DFT results

- antiperovskite Sr3SnO: r2SCAN meta-GGA E_form -1.71 eV atom⁻¹
- Al1 As1 Ga2 Sb2 (space group P2, monoclinic), Ge substituting for Sb (Ge_Sb) (site 3 of 3), sublattice concentration 1/8: r2SCAN meta-GGA substitutional energy 0.68 eV